Simulation summary

We ran r2SCAN on Yb2HgO4 (C2/m) and found that its mean atoms-in-molecules (AIM) basin volume for Yb is 12.2 Å3, its mean atoms-in-molecules (AIM) basin volume for Hg is 21.4 Å3 and its mean atoms-in-molecules (AIM) basin volume for O is 13.3 Å3.
We ran r2SCAN+rVV10 on Cs2RbHg2Br7 (I4/mmm) and found that its mean atoms-in-molecules (AIM) basin volume for Cs is 40.0 Å3, its mean atoms-in-molecules (AIM) basin volume for Rb is 30.7 Å3, its mean atoms-in-molecules (AIM) basin volume for Hg is 20.4 Å3 and its mean atoms-in-molecules (AIM) basin volume for Br is 38.6 Å3.
When Ga2V4O9 (C2/c) is calculated with r2SCAN+U, the mean atoms-in-molecules (AIM) basin volume for Ga is 7.1 Å3, the mean atoms-in-molecules (AIM) basin volume for V is 7.9 Å3 and the mean atoms-in-molecules (AIM) basin volume for O is 11.6 Å3.
When La2ZrRh4Sb3 (P-4m2) is calculated with r2SCAN, the mean atoms-in-molecules (AIM) basin volume for La is 22.4 Å3, the mean atoms-in-molecules (AIM) basin volume for Zr is 15.7 Å3, the mean atoms-in-molecules (AIM) basin volume for Rh is 21.9 Å3 and the mean atoms-in-molecules (AIM) basin volume for Sb is 23.0 Å3.
We ran r2SCAN on CoAl5 (I4/mcm) and found that its mean atoms-in-molecules (AIM) basin volume for Co is 30.6 Å3 and its mean atoms-in-molecules (AIM) basin volume for Al is 12.2 Å3.
When Cr2Ni5Rh2 (P-1) is calculated with r2SCAN, the mean atoms-in-molecules (AIM) basin volume for Cr is 10.0 Å3, the mean atoms-in-molecules (AIM) basin volume for Ni is 11.3 Å3 and the mean atoms-in-molecules (AIM) basin volume for Rh is 15.1 Å3.
We ran r2SCAN on Hf2Pt2SnGe (Pm) and found that its mean atoms-in-molecules (AIM) basin volume for Hf is 14.3 Å3, its mean atoms-in-molecules (AIM) basin volume for Pt is 25.8 Å3, its mean atoms-in-molecules (AIM) basin volume for Sn is 22.0 Å3 and its mean atoms-in-molecules (AIM) basin volume for Ge is 19.6 Å3.
When Y2SnI2 (R-3m) is calculated with r2SCAN+rVV10, the mean atoms-in-molecules (AIM) basin volume for Y is 17.2 Å3, the mean atoms-in-molecules (AIM) basin volume for Sn is 42.8 Å3 and the mean atoms-in-molecules (AIM) basin volume for I is 48.7 Å3.
When C7H8OS2 (Pca2_1) is calculated with r2SCAN+rVV10, the mean atoms-in-molecules (AIM) basin volume for C is 9.6 Å3, the mean atoms-in-molecules (AIM) basin volume for H is 6.1 Å3, the mean atoms-in-molecules (AIM) basin volume for O is 17.6 Å3 and the mean atoms-in-molecules (AIM) basin volume for S is 21.9 Å3.
When LaMgAl (P-62m) is calculated with r2SCAN, the mean atoms-in-molecules (AIM) basin volume for La is 26.9 Å3, the mean atoms-in-molecules (AIM) basin volume for Mg is 10.2 Å3 and the mean atoms-in-molecules (AIM) basin volume for Al is 43.5 Å3.
We ran r2SCAN+rVV10 on Cs4KCuO2S (P4/mmm) and found that its mean atoms-in-molecules (AIM) basin volume for Cs is 38.5 Å3, its mean atoms-in-molecules (AIM) basin volume for K is 21.2 Å3, its mean atoms-in-molecules (AIM) basin volume for Cu is 25.6 Å3, its mean atoms-in-molecules (AIM) basin volume for O is 16.4 Å3 and its mean atoms-in-molecules (AIM) basin volume for S is 45.9 Å3.
When Cu6In (R-3) is calculated with r2SCAN, the mean atoms-in-molecules (AIM) basin volume for Cu is 12.4 Å3 and the mean atoms-in-molecules (AIM) basin volume for In is 16.4 Å3.